DFT results

## HfVO4 (I41/a)
HSE06 results
calculated smallest direct band-gap energy E_g,dir: 2.25 eV

## S (P3121)
HSE06 results
calculated smallest direct band-gap energy E_g,dir: 3.33 eV

## wurtzite-derived BeSiN2
HSE06 results
calculated smallest direct band-gap energy E_g,dir: 6.67 eV

## CoRuO2(BO3) (P212121)
r2SCAN+U results
calculated smallest direct band-gap energy E_g,dir: 0.68 eV

## Cs2Zn3Sn2 (R-3m)
HSE06 results
calculated smallest direct band-gap energy E_g,dir: 1.32 eV
calculated band gap in the presence of spin-orbit coupling: 1.33 eV

## CuPt2ScO6 (P-1)
r2SCAN results
calculated smallest direct band-gap energy E_g,dir: 0.76 eV

## Li3Mo4O5N3 (Cmc2_1)
r2SCANh results
calculated smallest direct band-gap energy E_g,dir: 1.87 eV
theoretical density: 5.98 g/cm3
energy relative to competing phases: -7 meV per atom

## Na2Cd3S6 (C2)
HSE06 results
calculated smallest direct band-gap energy E_g,dir: 1.66 eV
calculated band gap in the presence of spin-orbit coupling: 1.66 eV

## Ag2RuCO2F6 (P-1)
r2SCANh results
calculated smallest direct band-gap energy E_g,dir: 1.90 eV
theoretical density: 4.01 g/cm3

## Sn3GeTe4 (Pm)
r2SCAN+rVV10 results
calculated smallest direct band-gap energy E_g,dir: 0.24 eV

## SbTe2 (P-3), spin-restricted
r2SCAN+rVV10 results
calculated smallest direct band-gap energy E_g,dir: 0.35 eV

## Sr2SBr2 (R-3m)
HSE06 results
calculated smallest direct band-gap energy E_g,dir: 5.14 eV

## SbB2O3F3 (P-1)
rev-vdW-DF2 results
calculated smallest direct band-gap energy E_g,dir: 4.83 eV

## Ba2NbMoO6 (P6_3/mmc)
HSE06 results
calculated smallest direct band-gap energy E_g,dir: 1.35 eV
theoretical density: 6.69 g/cm3
energy relative to competing phases: 27 meV per atom

## SrCaS2 (Fd-3m)
HSE06 results
calculated smallest direct band-gap energy E_g,dir: 3.39 eV

## BaMgVF6 (Cccm)
r2SCAN+U results
calculated smallest direct band-gap energy E_g,dir: 2.77 eV